Simulation summary

compound & system & method & remark & initial-state O 1s core-level binding energy shift relative to the O average in the defect-free film [eV] & change in the atom's initial-state O 1s binding energy on introducing the defect [eV] \\
\hline
amorphous InGaZnO$_{4}$ (a-InGaZnO$_{4}$) & O atom (bonded to 1 In and 2 Ga; 3.31 Å from the defect) at an O vacancy holding one H (charge -1; as H on metal; the missing O was bonded to 3 In and 1 Ga; nearest metals Ga at 2.0 Å, Ga at 2.2 Å, In at 2.3 Å, In at 2.3 Å and In at 2.9 Å) & r2SCAN & not checked against measurements; a learned potential made the glass; metals trap two of the electrons, and in HSE06 such forms are almost never as stable as charge +1; includes a lasting rearrangement of the glass; without the cell's charged background, about 0.2 eV higher per unit of positive charge; with the core hole its sign may differ & -0.04 & -0.18 \\